Computed values

compound, space group, method, density [g/cm³], energy above competing phases [meV/atom], cohesive energy [eV/atom], states at Fermi level [per eV per atom]
K2CuBr2Cl2, I4/mmm, r²SCAN+rVV10, 3.33, 0, 3.15, 0.17